Relaxed structures from a DFT study of a regular Si atom (as a self-trapping site) near the interface of SiO2 on Si3N4

They can include metastable forms and reference structures, such as a clean host or a free molecule. Learned potentials proposed many of the starting structures, and made any amorphous part.

A periodic cell (H11N81O75Si97, charge -1, net moment 1 μB), relaxed in r2SCAN:
264
Lattice="11.3 0 0 0 11.3 0 0.0291 0.0511 25.4063" pbc="T T T"
O 6.329 10.188 0.149
N 1.815 6.503 0.276
Si 6.898 8.666 0.259
Si 3.214 9.764 0.302
O 10.519 10.618 0.349
O 9.008 5.913 0.36
N 10.728 7.892 0.425
Si 9.611 2.222 0.688
O 5.039 6.029 0.844
N 4.22 8.437 0.824
N 1.679 9.294 0.869
Si 1.122 1.944 1.003
O 11.06 2.89 0.952
Si 3.464 3.881 1.139
Si 6.107 4.848 1.072
N 3.775 11.181 1.084
N 8.3 3.094 1.282
Si 5.508 10.946 1.28
O 2.544 2.565 1.421
Si 10.031 6.629 1.389
N 6.25 1.083 1.602
N 5.06 3.554 1.666
N 9.242 0.855 1.867
Si 1.55 6.129 1.875
N 6.662 8.027 1.857
Si 10.621 11.129 1.915
N 11.22 5.513 1.969
Si 7.758 1.61 2.088
N 0.69 0.879 2.252
N 2.727 4.95 2.261
N 7.12 5.305 2.42
Si 5.052 8.465 2.375
Si 1.316 9.192 2.558
Si 5.488 2.218 2.679
Si 8.04 3.912 2.777
N 5.214 10.105 2.814
Si 7.413 6.946 2.942
N 9.172 7.107 2.899
H 10.283 9.037 2.935
N 10.99 9.764 2.873
Si 3.751 11.048 2.869
N 1.494 7.539 3.041
N 7.047 2.591 3.404
Si 11.006 4.61 3.408
H 3.631 6.944 3.455
N 2.391 10.189 3.507
N 4.274 1.313 3.595
N 0.918 3.429 3.707
N 9.508 3.849 3.707
N 4.423 7.522 3.688
Si 0.723 1.708 3.829
Si 2.429 4.253 3.782
H 9.72 1.811 4.045
N 10.481 1.309 4.472
Si 9.682 6.705 4.527
N 11.186 5.981 4.625
N 6.849 7.373 4.589
N 2.453 5.674 4.686
Si 1.363 6.913 4.676
N 1.96 1.146 4.923
N 3.454 3.532 4.968
Si 3.527 1.872 5.089
N 8.467 5.538 5.127
Si 5.26 7.213 5.147
Si 1.9 10.716 5.086
H 7.406 2.472 5.189
Si 9.056 3.994 5.425
N 0.336 10.404 5.673
Si 10.295 0.307 5.779
N 8.071 2.697 5.944
Si 3.317 4.987 5.928
Si 7.807 6.828 5.923
N 9.29 7.764 5.852
N 4.877 5.669 6.017
N 1.869 7.686 6.188
N 3.078 10.138 6.235
H 10.918 4.917 6.319
N 8.932 10.675 6.273
H 5.561 10.676 6.404
N 10.221 4.241 6.616
N 5.079 8.273 6.556
N 4.184 1.534 6.676
Si 3.364 8.515 6.779
Si 9.308 9.073 6.888
Si 4.289 11.128 6.956
N 10.746 0.843 7.319
N 2.283 5.159 7.35
Si 5.801 5.267 7.424
N 7.019 6.545 7.403
Si 0.373 10.632 7.374
Si 7.481 2.481 7.534
N 6.076 3.537 7.645
Si 1.833 6.786 7.716
Si 7.996 10.887 7.747
Si 6.34 8.128 7.848
N 7.71 9.153 7.75
N 6.812 0.861 7.916
N 10.773 9.283 7.954
Si 4.686 2.545 8.077
N 1.645 0.198 8.153
Si 10.271 3.779 8.22
N 0.605 3.145 8.28
N 3.17 7.681 8.314
Si 0.545 1.483 8.412
N 8.938 2.708 8.5
Si 1.973 4.059 8.618
N 4.231 10.838 8.691
N 4.909 5.536 8.845
N 3.281 3.085 8.882
N 0.595 6.946 8.935
Si 5.677 0.366 9.231
N 8.889 11.162 9.194
Si 0.252 8.598 9.299
Si 4.3 7.01 9.433
Si 2.613 10.956 9.435
N 5.623 8.14 9.465
Si 9.415 1.462 9.59
N 10.233 4.849 9.567
H 5.285 4.979 9.605
N 5.112 1.855 9.708
N 1.71 9.537 9.875
N 11.099 1.264 9.978
H 9.363 4.857 10.079
N 1.717 4.825 10.158
Si 0.253 5.733 10.192
N 6.476 10.644 10.302
Si 3.581 2.29 10.415
N 2.43 0.983 10.675
Si 8.062 11.175 10.681
Si 5.871 9.134 10.841
N 10.909 8.681 10.892
N 8.447 1.576 10.989
N 3.867 6.49 11.032
H 8.798 7.047 11.044
Si 2.93 5.016 11.348
Si 0.661 0.857 11.378
Si 1.18 9.207 11.469
N 3.675 3.471 11.715
N 11.168 6.243 11.834
Si 9.978 7.537 11.77
O 7.042 8.737 11.936
N 4.468 9.174 11.912
N 8.708 10.75 12.242
Si 3.768 7.634 12.316
N 0.953 10.671 12.284
N 2.038 8.005 12.405
Si 9.087 1.165 12.501
N 10.79 1.591 12.606
O 2.233 5.404 12.78
O 5.614 4.733 12.94
Si 1.152 6.604 12.935
Si 7.437 9.934 13.011
N 6.089 11.062 13.039
Si 4.529 3.534 13.262
N 9.619 8.156 13.329
Si 4.61 10.243 13.316
H 10.191 8.972 13.529
O 3.266 11.132 13.531
O 5.411 2.24 13.605
O 8.045 1.63 13.687
N 4.661 7.047 13.754
Si 1.704 10.743 13.81
Si 6.016 5.958 13.921
O 7.465 6.747 13.899
Si 6.51 1.14 13.968
Si 0.121 1.884 14.144
O 1.205 3.073 14.197
O 0.833 6.87 14.517
Si 8.419 7.938 14.534
O 0.918 0.558 14.638
O 3.605 3.74 14.629
O 1.527 9.416 14.684
N 7.568 9.437 14.664
N 4.843 9.54 14.898
O 10.262 2.184 15.207
Si 4.518 7.911 15.248
O 6.203 5.156 15.331
Si 2.25 3.286 15.436
O 6.387 0.525 15.481
Si 1.529 8.008 15.465
Si 6.273 10.185 15.649
O 3.05 7.61 15.834
O 9.122 7.753 15.975
O 2.425 1.868 16.262
O 5.636 7.395 16.333
O 1.524 4.356 16.469
Si 6.328 5.96 16.729
Si 10.232 1.988 16.807
O 10.509 5.786 16.86
O 0.817 8.233 16.887
O 8.73 1.56 17.142
O 0.076 0.953 17.266
Si 9.305 6.785 17.261
O 6.11 9.959 17.256
Si 1.684 0.892 17.391
Si 0.215 4.653 17.435
O 7.822 6.096 17.35
O 1.97 10.57 17.487
O 10.573 3.357 17.557
O 5.452 5.12 17.752
Si 1.226 9.242 18.111
Si 7.95 1.791 18.533
O 4.643 2.804 18.463
O 7.248 3.252 18.584
Si 5.805 10.773 18.639
O 6.811 0.703 18.682
O 9.671 7.509 18.676
O 11.099 9.697 18.739
O 4.354 0.17 18.813
O 2.23 1.573 18.758
Si 5.778 3.92 18.776
O 0.609 5.056 18.93
Si 3.785 1.645 19.21
O 2.114 8.387 19.187
Si 9.982 8.852 19.563
O 9.036 1.49 19.678
O 8.556 9.58 19.761
O 6.028 9.83 19.94
O 5.746 4.651 20.203
O 3.802 6.529 20.285
Si 0.73 4.983 20.547
Si 2.489 7.476 20.512
O 3.848 2.074 20.76
O 1.848 3.849 20.815
O 1.253 6.485 20.914
Si 7.371 9.836 20.86
O 10.602 8.769 21.069
Si 8.943 1.004 21.224
Si 4.834 5.6 21.156
O 10.64 4.552 21.317
O 7.644 11.332 21.474
O 10.218 0.082 21.575
Si 3.102 3.229 21.631
O 2.86 8.505 21.709
O 8.889 2.432 21.99
O 4.052 4.48 22.031
O 5.811 6.542 22.002
O 7.291 8.707 22.011
Si 10.841 10.001 22.141
O 1.12 10.325 22.335
Si 10.02 3.519 22.46
O 2.594 2.456 22.927
O 11.227 2.546 22.886
Si 6.828 7.408 22.907
Si 2.18 9.259 22.962
O 8.116 6.478 23.27
O 10.115 9.536 23.503
O 9.319 4.288 23.709
Si 1.255 2.746 23.779
O 1.214 8.251 23.776
O 3.723 6.707 23.992
O 3.217 9.88 24.055
O 1.184 4.258 24.324
Si 2.438 5.517 24.333
Si 8.337 5.357 24.437
N 6.165 7.817 24.423
H 9.495 1.767 24.732
O 1.275 1.527 24.875
O 3.501 4.404 25.031
O 6.915 4.787 25.017
Si 4.708 7.218 25.137
Si 9.983 9.304 25.096
Si 1.089 8.005 25.363
O 8.468 8.936 25.383

A periodic cell (H11N81O75Si97, charge -1, net moment 1 μB), relaxed in r2SCAN:
264
Lattice="11.3 0 0 0 11.3 0 0.0291 0.0511 25.4063" pbc="T T T"
O 6.29 10.132 0.135
N 1.774 6.444 0.307
Si 6.86 8.612 0.251
Si 3.199 9.721 0.304
O 10.487 10.581 0.292
O 8.968 5.911 0.355
N 10.705 7.847 0.393
Si 9.598 2.228 0.666
O 4.98 5.918 0.78
N 4.176 8.36 0.812
N 1.654 9.263 0.846
O 11.06 2.911 0.891
Si 1.137 1.991 1.03
Si 6.109 4.795 1.077
N 3.758 11.139 1.078
N 8.274 3.08 1.271
Si 3.453 3.815 1.322
Si 5.49 10.907 1.273
Si 9.998 6.609 1.403
N 6.242 1.039 1.592
O 2.549 2.505 1.621
N 5.069 3.51 1.712
N 9.236 0.844 1.802
N 6.62 7.951 1.834
Si 1.504 6.106 1.937
Si 10.602 11.107 1.863
N 11.177 5.466 1.953
Si 7.752 1.581 2.066
N 0.663 0.856 2.187
N 2.691 4.941 2.329
N 7.103 5.273 2.417
Si 5.024 8.411 2.382
Si 1.284 9.157 2.556
Si 5.494 2.153 2.709
Si 8.013 3.873 2.793
N 10.969 9.759 2.828
N 5.196 10.059 2.791
N 9.157 7.125 2.884
Si 3.738 11.014 2.88
Si 7.41 6.91 2.963
N 1.47 7.504 2.991
H 10.264 9.053 3.011
N 7.047 2.53 3.402
Si 10.942 4.548 3.403
H 3.478 7.086 3.549
N 2.372 10.155 3.498
N 4.282 1.273 3.623
N 0.87 3.379 3.681
N 9.462 3.765 3.707
N 4.385 7.505 3.703
Si 0.706 1.664 3.804
Si 2.325 4.282 3.864
H 9.738 1.878 4.099
N 10.459 1.247 4.425
Si 9.775 6.8 4.533
N 11.127 5.811 4.6
N 6.813 7.372 4.576
N 2.32 5.721 4.744
Si 1.157 6.994 4.721
N 1.952 1.12 4.89
N 3.381 3.552 5.001
Si 3.496 1.885 5.096
N 8.458 5.557 5.056
Si 1.894 10.689 5.09
H 7.408 2.457 5.201
Si 5.231 7.217 5.164
Si 9.029 4.029 5.426
N 0.328 10.404 5.678
Si 10.283 0.296 5.773
Si 3.252 5.04 5.945
Si 7.797 6.808 5.894
N 9.255 7.752 5.898
N 8.061 2.714 5.952
N 4.833 5.68 6.026
N 3.08 10.138 6.236
H 10.868 4.946 6.333
N 1.907 7.686 6.271
N 8.921 10.669 6.283
H 5.56 10.693 6.398
N 10.162 4.286 6.648
N 5.08 8.281 6.579
N 4.162 1.541 6.675
Si 3.364 8.516 6.828
Si 9.295 9.071 6.915
Si 4.284 11.135 6.949
N 10.734 0.852 7.309
N 2.284 5.177 7.405
Si 5.777 5.268 7.42
N 7.005 6.531 7.383
Si 0.363 10.637 7.376
Si 7.466 2.491 7.539
N 6.053 3.538 7.638
Si 1.859 6.805 7.775
N 7.707 9.159 7.781
Si 7.988 10.892 7.755
N 6.803 0.866 7.918
Si 6.348 8.118 7.854
N 10.762 9.294 7.972
Si 4.665 2.551 8.077
N 1.632 0.21 8.154
Si 10.248 3.798 8.237
N 0.583 3.159 8.278
Si 0.527 1.495 8.404
N 3.195 7.698 8.387
N 8.918 2.721 8.513
Si 1.957 4.061 8.639
N 4.225 10.845 8.688
N 3.261 3.078 8.893
N 4.92 5.528 8.867
N 0.601 6.958 8.978
Si 5.669 0.372 9.232
N 8.881 11.18 9.201
Si 0.246 8.61 9.312
Si 2.605 10.967 9.432
Si 4.326 7.003 9.464
N 5.654 8.126 9.486
Si 9.404 1.479 9.598
N 10.228 4.851 9.597
H 5.314 4.965 9.613
N 5.105 1.861 9.71
N 1.699 9.557 9.884
N 11.091 1.277 9.979
H 9.347 4.902 10.087
N 1.707 4.816 10.187
Si 0.251 5.737 10.213
N 6.468 10.657 10.313
Si 3.577 2.292 10.421
N 2.425 0.987 10.683
Si 8.055 11.19 10.684
Si 5.88 9.138 10.845
N 10.906 8.695 10.909
N 8.439 1.591 11.001
N 3.88 6.483 11.061
H 8.799 7.056 11.058
Si 0.662 0.865 11.372
Si 2.931 5.017 11.363
Si 1.179 9.218 11.476
N 3.681 3.473 11.725
Si 9.981 7.547 11.779
N 11.166 6.252 11.855
O 7.048 8.747 11.947
N 4.476 9.179 11.923
N 8.711 10.762 12.243
Si 3.77 7.641 12.325
N 0.95 10.682 12.293
N 2.041 8.015 12.415
Si 9.089 1.175 12.504
N 10.79 1.6 12.608
O 2.235 5.411 12.796
O 5.628 4.746 12.94
Si 1.155 6.612 12.942
Si 7.442 9.949 13.01
N 6.093 11.074 13.052
Si 4.544 3.545 13.258
N 9.629 8.171 13.338
Si 4.614 10.253 13.321
H 10.188 8.999 13.523
O 3.268 11.139 13.543
O 5.427 2.256 13.617
O 8.058 1.634 13.705
N 4.665 7.057 13.768
Si 1.703 10.754 13.812
Si 6.021 5.971 13.921
O 7.472 6.761 13.909
Si 6.52 1.151 13.978
Si 0.128 1.896 14.138
O 1.226 3.075 14.178
O 0.841 6.877 14.527
Si 8.426 7.956 14.532
O 0.913 0.567 14.647
O 3.623 3.757 14.629
O 1.526 9.43 14.695
N 7.579 9.454 14.662
N 4.852 9.555 14.91
O 10.287 2.228 15.215
O 6.208 5.168 15.332
Si 4.524 7.926 15.255
Si 2.265 3.293 15.415
O 6.396 0.538 15.494
Si 1.536 8.019 15.464
Si 6.292 10.195 15.641
O 3.056 7.631 15.848
O 9.124 7.778 15.979
O 2.443 1.873 16.242
O 5.642 7.41 16.344
O 1.531 4.357 16.455
Si 6.34 5.979 16.72
Si 10.255 2.008 16.809
O 10.503 5.782 16.817
O 0.813 8.232 16.886
O 8.757 1.563 17.148
Si 9.314 6.79 17.239
O 0.092 0.967 17.267
O 7.835 6.102 17.344
O 6.171 9.954 17.253
Si 1.7 0.896 17.363
Si 0.22 4.67 17.407
O 1.973 10.572 17.476
O 10.595 3.367 17.584
O 5.477 5.142 17.758
Si 1.215 9.253 18.096
O 4.694 2.792 18.352
Si 7.983 1.791 18.54
O 7.286 3.256 18.59
Si 5.843 10.771 18.621
O 4.385 0.162 18.749
O 6.841 0.707 18.703
O 2.269 1.573 18.726
Si 5.807 3.911 18.737
O 9.688 7.5 18.662
O 11.088 9.713 18.722
O 0.608 5.133 18.892
Si 3.837 1.647 19.118
O 2.088 8.4 19.191
Si 9.988 8.845 19.542
O 9.067 1.486 19.69
O 8.562 9.565 19.769
O 6.037 9.843 19.94
O 5.732 4.609 20.185
O 3.826 6.551 20.197
Si 0.741 4.978 20.497
Si 2.504 7.47 20.479
O 3.942 2.121 20.657
O 1.845 3.811 20.697
O 1.314 6.443 20.941
Si 7.377 9.836 20.861
O 10.625 8.742 21.04
Si 4.829 5.609 21.084
Si 8.979 0.989 21.23
O 10.651 4.547 21.272
Si 3.13 3.239 21.499
O 7.675 11.325 21.484
O 10.25 0.06 21.589
O 2.891 8.461 21.708
O 8.951 2.413 22.006
O 3.982 4.539 21.968
O 5.782 6.545 21.963
O 7.272 8.707 22.014
Si 10.847 9.956 22.132
Si 10.035 3.551 22.448
O 1.125 10.265 22.357
O 2.647 2.428 22.782
Si 6.8 7.398 22.882
O 11.274 2.664 22.96
Si 2.191 9.201 22.96
O 8.077 6.469 23.259
O 10.116 9.454 23.473
Si 1.395 2.91 23.658
O 9.323 4.324 23.682
O 1.452 4.591 23.703
O 1.268 8.137 23.765
O 3.67 6.534 23.984
O 3.226 9.818 24.051
Si 8.312 5.354 24.433
N 6.097 7.777 24.391
Si 2.529 5.486 24.555
H 9.488 1.801 24.698
O 1.479 1.841 24.87
O 6.896 4.755 25
Si 4.683 7.161 25.131
Si 9.949 9.253 25.071
O 3.339 4.223 25.172
O 8.425 8.875 25.323
Si 1.064 7.972 25.364

A periodic cell (H11N81O75Si97, charge -1, net moment 1 μB), relaxed in HSE06:
264
Lattice="11.3 0 0 0 11.3 0 0.0291 0.0511 25.4063" pbc="T T T"
O 6.333 10.188 0.159
N 1.814 6.504 0.293
Si 6.895 8.665 0.267
Si 3.219 9.759 0.31
O 9.019 5.915 0.358
N 10.73 7.897 0.446
O 10.512 10.616 0.362
Si 9.618 2.224 0.708
N 4.23 8.438 0.831
O 5.048 6.023 0.852
N 1.685 9.292 0.88
Si 1.125 1.958 1.018
O 11.063 2.896 0.972
Si 6.115 4.842 1.079
N 3.78 11.175 1.092
Si 3.468 3.887 1.154
N 8.301 3.092 1.296
Si 5.51 10.941 1.29
O 2.546 2.573 1.44
Si 10.031 6.628 1.397
N 6.255 1.076 1.615
N 5.065 3.553 1.675
N 9.248 0.863 1.879
Si 1.548 6.133 1.891
N 6.662 8.025 1.865
Si 10.625 11.134 1.923
N 11.22 5.518 1.984
Si 7.761 1.611 2.097
N 0.693 0.882 2.257
N 2.726 4.953 2.272
N 7.125 5.303 2.425
Si 5.057 8.466 2.383
Si 1.318 9.196 2.566
Si 5.492 2.215 2.683
Si 8.04 3.911 2.788
N 5.214 10.106 2.821
Si 7.413 6.941 2.947
N 9.17 7.106 2.901
H 10.29 9.043 2.937
N 10.995 9.77 2.88
Si 3.753 11.049 2.874
N 1.492 7.543 3.052
N 7.049 2.587 3.41
Si 11.005 4.616 3.422
H 3.627 6.951 3.46
N 2.393 10.193 3.514
N 4.278 1.313 3.6
N 0.913 3.43 3.714
N 9.507 3.854 3.72
N 4.422 7.524 3.693
Si 0.723 1.709 3.832
Si 2.422 4.251 3.787
H 9.73 1.84 4.068
N 10.482 1.312 4.476
Si 9.676 6.705 4.527
N 11.183 5.986 4.634
N 6.843 7.373 4.587
N 2.447 5.672 4.688
Si 1.362 6.913 4.681
N 1.963 1.148 4.923
N 3.447 3.533 4.972
Si 3.527 1.873 5.089
N 8.461 5.545 5.125
Si 5.257 7.209 5.148
Si 1.9 10.721 5.091
H 7.412 2.478 5.187
Si 9.053 4.005 5.433
N 0.334 10.415 5.678
Si 10.295 0.311 5.781
N 9.282 7.769 5.846
N 8.068 2.708 5.946
Si 3.316 4.989 5.928
Si 7.802 6.838 5.919
N 4.875 5.669 6.013
N 1.876 7.683 6.19
N 3.072 10.139 6.242
H 10.899 4.942 6.325
N 8.932 10.679 6.271
H 5.555 10.669 6.422
N 10.21 4.262 6.626
N 5.075 8.273 6.551
N 4.185 1.534 6.674
Si 3.363 8.516 6.779
Si 9.304 9.078 6.882
Si 4.28 11.131 6.962
N 10.734 0.843 7.329
N 2.288 5.161 7.349
Si 5.799 5.27 7.418
N 7.012 6.549 7.395
Si 0.363 10.634 7.378
Si 7.479 2.487 7.534
N 6.073 3.541 7.645
Si 1.842 6.785 7.716
N 7.702 9.157 7.731
Si 7.988 10.889 7.738
Si 6.334 8.13 7.837
N 6.806 0.866 7.911
N 10.767 9.28 7.949
N 1.639 0.202 8.143
Si 4.688 2.543 8.073
Si 10.269 3.784 8.224
N 0.603 3.149 8.276
N 3.173 7.685 8.313
Si 0.543 1.487 8.411
N 8.937 2.712 8.497
Si 1.973 4.062 8.613
N 4.222 10.844 8.694
N 4.912 5.538 8.84
N 3.28 3.086 8.874
N 0.6 6.947 8.928
Si 5.671 0.369 9.224
N 8.882 11.155 9.182
Si 0.253 8.597 9.29
Si 4.306 7.012 9.425
Si 2.604 10.964 9.426
N 5.627 8.142 9.454
Si 9.419 1.451 9.567
N 10.235 4.857 9.566
H 5.29 4.984 9.598
N 5.103 1.856 9.7
N 1.703 9.542 9.86
N 11.097 1.259 9.968
N 1.722 4.831 10.149
H 9.382 4.838 10.103
Si 0.259 5.738 10.184
N 6.473 10.647 10.292
Si 3.573 2.292 10.404
N 2.417 0.989 10.663
Si 8.058 11.178 10.669
Si 5.881 9.133 10.83
N 10.917 8.673 10.884
N 8.454 1.572 10.968
N 3.876 6.486 11.022
H 8.809 7.034 11.034
Si 2.937 5.018 11.336
Si 0.661 0.852 11.364
Si 1.184 9.204 11.455
N 3.67 3.469 11.705
N 11.18 6.245 11.828
Si 9.984 7.531 11.762
O 7.062 8.741 11.913
N 4.487 9.158 11.904
N 8.712 10.756 12.227
Si 3.777 7.626 12.306
N 0.958 10.668 12.267
N 2.051 8.009 12.39
Si 9.09 1.168 12.481
N 10.797 1.584 12.591
O 2.244 5.412 12.767
O 5.598 4.723 12.946
Si 1.164 6.611 12.923
Si 7.45 9.93 12.996
N 6.099 11.052 13.023
Si 4.515 3.522 13.256
N 9.612 8.153 13.316
Si 4.628 10.226 13.301
H 10.187 8.962 13.524
O 3.282 11.108 13.501
O 8.036 1.643 13.649
O 5.399 2.227 13.588
N 4.663 7.043 13.747
Si 1.722 10.738 13.783
Si 6.511 1.137 13.942
Si 6.012 5.951 13.918
O 7.457 6.742 13.886
Si 0.117 1.867 14.135
O 1.148 3.097 14.237
O 0.846 6.884 14.502
Si 8.413 7.93 14.519
O 0.966 0.572 14.606
O 3.58 3.713 14.613
N 7.574 9.434 14.648
O 1.526 9.423 14.668
N 4.858 9.534 14.885
O 10.23 2.079 15.184
Si 4.526 7.909 15.238
O 6.207 5.154 15.326
Si 2.229 3.291 15.444
O 6.401 0.524 15.454
Si 1.539 8.021 15.453
Si 6.283 10.189 15.629
O 3.057 7.622 15.819
O 9.111 7.741 15.96
O 2.405 1.882 16.277
O 5.636 7.386 16.326
O 1.539 4.381 16.477
Si 6.33 5.955 16.722
Si 10.226 1.966 16.789
O 10.519 5.811 16.872
O 0.834 8.248 16.876
O 8.732 1.552 17.164
O 6.114 9.976 17.238
O 0.077 0.958 17.283
O 7.822 6.095 17.344
Si 9.298 6.792 17.256
Si 1.683 0.897 17.406
Si 0.212 4.657 17.42
O 10.564 3.368 17.463
O 1.967 10.578 17.502
O 5.462 5.104 17.741
Si 1.23 9.243 18.113
O 4.651 2.806 18.492
Si 7.954 1.789 18.551
O 7.253 3.248 18.602
Si 5.812 10.774 18.63
O 6.818 0.7 18.689
O 9.648 7.522 18.67
O 11.101 9.681 18.742
O 4.365 0.174 18.814
O 2.241 1.571 18.768
Si 5.787 3.922 18.784
O 0.581 5.003 18.932
Si 3.793 1.641 19.224
O 2.116 8.386 19.186
Si 9.976 8.853 19.567
O 9.032 1.49 19.702
O 8.556 9.583 19.772
O 6.033 9.825 19.926
O 5.76 4.677 20.195
O 3.803 6.537 20.291
Si 0.723 4.965 20.544
Si 2.483 7.472 20.509
O 3.84 2.061 20.775
O 1.847 3.844 20.821
O 1.248 6.471 20.883
Si 7.364 9.834 20.86
O 10.591 8.77 21.073
Si 8.937 0.997 21.243
Si 4.837 5.606 21.153
O 10.638 4.542 21.322
O 7.636 11.326 21.482
O 10.206 0.073 21.599
Si 3.101 3.227 21.635
O 2.836 8.494 21.715
O 8.892 2.423 22.009
O 4.059 4.474 22.013
O 5.802 6.543 22.012
O 7.275 8.704 22.009
Si 10.833 9.991 22.154
O 1.11 10.313 22.348
Si 10.018 3.518 22.469
O 2.593 2.471 22.938
O 11.228 2.558 22.906
Si 6.822 7.409 22.911
Si 2.17 9.25 22.973
O 8.106 6.478 23.276
O 10.116 9.525 23.518
O 9.312 4.295 23.705
Si 1.258 2.762 23.793
O 1.21 8.246 23.793
O 3.723 6.707 24.017
O 3.209 9.871 24.063
O 1.188 4.27 24.338
Si 8.338 5.361 24.441
Si 2.442 5.521 24.352
N 6.165 7.817 24.431
H 9.506 1.775 24.75
O 1.281 1.549 24.89
O 3.5 4.406 25.048
O 6.924 4.784 25.028
Si 9.98 9.302 25.111
Si 4.715 7.215 25.152
Si 1.089 8.005 25.38
O 8.467 8.932 25.397
